Simulation summary

crystal & space group & system & method & result \\
\hline
germanium(II) sulfide & R3m, no. 160 & (11-20) surface, 3.8-Å-thick slab & PBEsol & avg. NN distance r$_{NN}$ 2.443 angstrom; film thickness (nucleus to nucleus) 1.858 angstrom; shortest interatomic distance d$_{min}$ 2.443 angstrom \\
L12 MnNi3 & Pm-3m & (111) surface, 8.1 Å film & PBEsol & avg. NN distance r$_{NN}$ 2.446 angstrom; film thickness (nucleus to nucleus) 6.201 angstrom; shortest interatomic distance d$_{min}$ 2.440 angstrom \\
wurtzite aluminum monophosphide & - & (11-20) surface, 7.7-Å-thick slab & PBEsol & avg. NN distance r$_{NN}$ 2.328 angstrom; film thickness (nucleus to nucleus) 6.163 angstrom; shortest interatomic distance d$_{min}$ 2.306 angstrom \\
hexagonal cadmium(II) telluride & - & (10-10) surface, 12.1-Å-thick slab & PBE & avg. NN distance r$_{NN}$ 2.813 angstrom; film thickness (nucleus to nucleus) 9.968 angstrom; shortest interatomic distance d$_{min}$ 2.741 angstrom \\
InGaAlAs$_{3}$ & Imm2, no. 44 & (100) surface, 4.1-Å-thick slab & PBEsol & avg. NN distance r$_{NN}$ 2.439 angstrom; film thickness (nucleus to nucleus) 2.713 angstrom; shortest interatomic distance d$_{min}$ 2.400 angstrom \\
lanthanum oxide iodide & P4/nmm, no. 129 & 2D sheet, N = 2 layers & r2SCAN+D3(BJ) & avg. NN distance r$_{NN}$ 2.754 angstrom; out-of-plane distance between the outermost atoms 15.35 angstrom; average layer-to-layer distance 9.186 angstrom \\
PdSeS & P21/c & (001) surface, 5.8 Å film & PBEsol & avg. NN distance r$_{NN}$ 2.268 angstrom; film thickness (nucleus to nucleus) 4.790 angstrom; shortest interatomic distance d$_{min}$ 2.116 angstrom \\
GaAl2P3 & P3m1 & (11-20) surface, 5.8 Å film & PBEsol & avg. NN distance r$_{NN}$ 2.339 angstrom; film thickness (nucleus to nucleus) 4.264 angstrom; shortest interatomic distance d$_{min}$ 2.318 angstrom \\
w-boron nitride & - & (11-20) surface, 3.8-Å-thick slab & LDA & avg. NN distance r$_{NN}$ 1.448 angstrom; film thickness (nucleus to nucleus) 2.498 angstrom; shortest interatomic distance d$_{min}$ 1.405 angstrom \\
WMoN & I4$_{1}$md, no. 109 & (110) surface, 6.0-Å-thick slab & PBEsol & avg. NN distance r$_{NN}$ 1.994 angstrom; film thickness (nucleus to nucleus) 4.865 angstrom; shortest interatomic distance d$_{min}$ 1.913 angstrom \\
rutile titanium(IV) oxide & - & (100) surface, 11.5-Å-thick slab & PBEsol & avg. NN distance r$_{NN}$ 1.871 angstrom; film thickness (nucleus to nucleus) 11.07 angstrom; shortest interatomic distance d$_{min}$ 1.832 angstrom \\
RuCo$_{2}$ & C2/m, no. 12 & (100) surface, 9.0-Å-thick slab & PBEsol & avg. NN distance r$_{NN}$ 2.418 angstrom; film thickness (nucleus to nucleus) 7.604 angstrom; shortest interatomic distance d$_{min}$ 2.370 angstrom \\
CoCu & P-6m2, no. 187 & (11-20) surface, 7.5-Å-thick slab & PBE & avg. NN distance r$_{NN}$ 2.396 angstrom; film thickness (nucleus to nucleus) 6.222 angstrom; shortest interatomic distance d$_{min}$ 2.328 angstrom \\
Ag$_{3}$Cd & P6$_{3}$/mmc, no. 194 & (0001) surface, 4.8-Å-thick slab & PBEsol & avg. NN distance r$_{NN}$ 2.882 angstrom; film thickness (nucleus to nucleus) 2.549 angstrom; shortest interatomic distance d$_{min}$ 2.877 angstrom \\
rock-salt TiN & Fm-3m & (001) surface, 8.5 Å film & PBE & avg. NN distance r$_{NN}$ 2.043 angstrom; film thickness (nucleus to nucleus) 6.452 angstrom; shortest interatomic distance d$_{min}$ 1.967 angstrom \\
ε-Ag$_{3}$Sn & - & (100) surface, 9.8-Å-thick slab & PBE & avg. NN distance r$_{NN}$ 2.969 angstrom; film thickness (nucleus to nucleus) 7.427 angstrom; shortest interatomic distance d$_{min}$ 2.953 angstrom \\